MACE-MPA-0 (machine-learned potential) predicts that CaAl2C2 (P2/m) has a frequency of the lowest Γ-point optical mode (negative values denote imaginary frequencies) of 149.7 1/cm.
PET-OMat-S (machine-learned potential) predicts that Lu2KRbS4 (C2/m, no. 12) has a shear modulus (VRH average) of 28.69 GPa and a VRH-averaged elastic modulus E of 70.89 GPa.
PBEsol gives SnTiSr2O6 (Fm-3m, no. 225) (+1% biaxial strain in the (001) plane) (remark: doubtful) a hole eff. mass (directional harmonic avg.) of 1.102 m₀.
MACE-MPA-0 (machine-learned potential) predicts that MgGeO3 (C2/m, no. 12) (+1% biaxial strain in the (001) plane) has an E_strain of 1.767 meV atom⁻¹ and an average in-plane normal stress (+ tensile, − compressive) of 2.451 GPa.
HSE06@PBE gives HfSn2SiO8 (C2, no. 5) a computed min. direct gap of 4.892 eV.
PET-MAD-S 1.6 (machine-learned potential) gives AlGa2As2Sb (P3m1, no. 156) a cell volume per atom of 25 A^3/atom.
PET-MAD-S 1.6 (machine-learned potential) predicts that Ag3Ta (Pm-3m, no. 221) (on the lattice of TaIr3) (remark: without LO-TO splitting) has a highest optical phonon frequency at Γ of 236 1/cm.
PBEsol predicts that Ga2In3As2Sb3 (Cm, no. 8) (-0.75% uniaxial strain along [100]) has an a of 14.42 Å, a unit cell dimension b of 4.370 Å, a lattice parameter c of 10.70 Å, a density of 5.659 g cm⁻³, an average distance from each atom to its closest neighbor of 2.587 Å and a shortest As–neighbor distance in the first coordination shell of 2.472 Å.